At the r²SCAN level, the KGd2H2S2 (01-18) surface (No. 166) shows a surface energy of 0.58 J/m².
At the PBEsol level, the ScTa3C3 (310) surface (No. 214) shows a surface energy of 2.89 J/m².
According to r²SCAN, the K2CuBi (310) surface (No. 63) has a surface energy of 0.25 J/m².
At the r2SCAN+rVV10 level, the Li3AlSb2 (221) surface (No. 64) shows a surface energy of 0.48 J/m².
According to r²SCAN, the (011) surface of Ba2PbWO6 (C2/m) (remark: perhaps lowered by a distortion) has a surface energy of 0.44 J/m².
According to r²SCAN, the FeCoSi2 (10-1) surface (No. 4) has a surface energy of 2.19 J/m².
According to r2SCAN+rVV10, the Na3SeS2 (10-11) surface (No. 189) has a surface energy of 0.41 J/m².
According to r2SCAN+rVV10, the Ir2Sb3As3 (10-11) surface (No. 148) has a surface energy of 1.31 J/m².
At the r²SCAN level, the (11-20) surface of Mg2Ni3Pt (R-3m) shows a surface energy of 1.79 J/m².
At the r²SCAN level, the Ba3AgPb3 (001) surface (No. 12) shows a surface energy of 0.44 J/m².
According to r2SCAN+rVV10, the Mg2Cd5Sb2Te4 (111) surface (No. 15) (remark: may be polar) has a surface energy of 0.47 J/m².
At the r²SCAN level, the Ti3AlSi5 (010) surface (No. 63) shows a surface energy of 1.72 J/m².
At the r2SCAN+rVV10 level, the CaYGaGeO6 (111) surface (No. 6) shows a surface energy of 1.71 J/m².
According to r2SCAN+rVV10, the (131) surface of CNS2F5 (P-1) has a surface energy of 0.13 J/m².
At the r²SCAN level, the (110) surface of ZnGeO3 (zinc metagermanate) (No. 15) shows a surface energy of 0.84 J/m².
According to r²SCAN, the Pt5Ga3 (031) surface (No. 55) has a surface energy of 1.34 J/m².
At the r²SCAN level, the Lu2InSi2 (210) surface (No. 127) shows a surface energy of 1.01 J/m².
At the r²SCAN level, the (011) surface of Ba3B2N4 (barium nitridoborate) (No. 19) (alternative termination) (remark: perhaps lowered by a distortion) shows a surface energy of 0.87 J/m².
According to r2SCAN+rVV10, the LiSnP (10-13) surface (No. 186) (remark: may be polar) has a surface energy of 0.66 J/m².
At the r²SCAN level, the CdPd7BrF15 (101) surface (No. 1) (remark: may be polar) shows a surface energy of 0.59 J/m².
According to r2SCAN+rVV10, the Y5As4Te (105) surface (No. 71) has a surface energy of 0.84 J/m².
At the r2SCAN+rVV10 level, the (0001) surface of CdAl2S4 (cadmium thioaluminate) (No. 164) shows a surface energy of 0.12 J/m².
At the r²SCAN level, the Ta2FeOsAl2 (103) surface (No. 123) shows a surface energy of 1.96 J/m².
According to r²SCAN, the SrLaAlZrO6 (10-14) surface (No. 146) has a surface energy of 1.37 J/m².
According to r²SCAN, the Mg2CdTe3 (33-1) surface (No. 9) has a surface energy of 0.35 J/m².
According to r²SCAN, the (001) surface of CsTlTe (Pnma) has a surface energy of 0.17 J/m².
According to r²SCAN, the Y4Ir3 (321) surface (No. 220) (remark: perhaps lowered by a distortion) has a surface energy of 1.30 J/m².
At the r2SCAN+U+rVV10 level, the CuMg(OH)4 (100) surface (No. 2) shows a surface energy of 0.50 J/m².
At the r²SCAN level, the Ag3TaTe4 (110) surface (No. 215) shows a surface energy of 0.37 J/m².
According to r²SCAN, the TlSe2 (213) surface (No. 140) has a surface energy of 0.21 J/m².
According to r2SCAN+U+rVV10, the (130) surface of KVO3 (potassium metavanadate) (No. 57) (remark: perhaps lowered by a distortion) has a surface energy of 0.46 J/m².
At the r²SCAN level, the (100) surface of TaO (Pm-3m) shows a surface energy of 1.82 J/m².